crystal & symmetry & case & functional & remark & result \\
\hline
RuTeSe & Pmn2$_1$, No. 31 & - & evGW@r²SCAN & - & calculated band gap 1.01 eV \\
LiTi$_2$Ir$_3$ & P4/mmm, No. 123 & - & SevenNet-l3i5 (machine-learned potential) & - & elastic tensor component C$_{44}$ 83.81 GPa; Poisson's ratio (Voigt–Reuss–Hill average) 0.383 \\
Al$_4$NP$_2$As & Pmm2, No. 25 & +0.5% strain applied along the [001] axis & GFN1-xTB (tight binding) & - & volume 18.9 Å3/atom \\
ordered InP$_{0.5}$As$_{0.5}$ & P2$_1$/m, No. 11 & - & MS2 & doubtful: it includes the strain energy of another functional's geometry & ΔH$_f$ -0.11 eV per atom \\
Ru2Ir & P-6m2 & - & PET-OMat-S (machine-learned potential) & - & ΔH$_f$ -0.03 eV per atom \\
Y$_3$Zn$_2$Ga & P4/mmm, No. 123 & - & SevenNet-0 (machine-learned potential) & - & Voigt–Reuss–Hill shear modulus 19.30 GPa; VRH-averaged elastic modulus E 52.54 GPa; elastic tensor component C$_{11}$ 87.13 GPa; elastic tensor component C$_{12}$ 51.44 GPa; elastic tensor component C$_{13}$ 50.99 GPa; elastic tensor component C$_{33}$ 86.72 GPa \\
ordered SnSe$_{0.5}$S$_{0.5}$ & I4$_1$/amd, No. 141 & - & HSE06 & - & ΔH$_f$ -0.36 eV per atom \\
TaNO & C2/m, No. 12 & ε$_{biax}$ = +1.2% in the (100) plane & PBEsol & - & ε(0) 39.9 \\
HfCuGeSi & P4/nmm & - & HSE06 & - & elastic tensor component C$_{33}$ 197.2 GPa; elastic tensor component C$_{44}$ 105.9 GPa; Poisson's ratio (Voigt–Reuss–Hill average) 0.234; longitudinal sound velocity v$_l$ (polycrystalline) 5.245 km s⁻¹; polycrystalline transverse sound velocity 3.091 km s⁻¹; elastic-constant Debye temperature T$_D$ 407.1 K \\
Na2GeN2 & I4/mmm & -1.5% biaxial strain in the (100) plane & HSE06 & - & calculated minimum vertical band gap 1.635 eV; strain energy 2.988 meV/atom; mean in-plane stress (negative in compression) -1.984 GPa \\
Y3AuZn2 & P4/mmm & - & r2SCAN & - & electronic density of states near the Fermi level (within about 0.2 eV) 0.686 states/eV per atom; ħω_p (directional average) 3.798 eV; free-carrier plasma energy in the ab plane 4.014 eV; unscreened plasma frequency along c 3.325 eV; product of resistivity and electron mean free path, averaged over directions 15.44 10⁻¹⁶ Ω m²; ρλ figure of merit for basal-plane transport 14.12 10⁻¹⁶ Ω m² \\
AlGe & P$\bar{1}$, No. 2 & - & HSE06 & doubtful & calculated minimum vertical band gap 0.978 eV \\